* rhombohedral perovskite lanthanum aluminate, Sr atom occupying a La lattice site (SrLa), ground-state configuration in each charge state: hybrid DFT (HSE06) (remark: rough, as the host's stress is far from linear; not checked against measurements) d(ET − EV)/dp, 0/-1 level -2 meV/GPa, pressure dependence of the (0/-1) level depth below EC, d(EC − ET)/dP -7 meV/GPa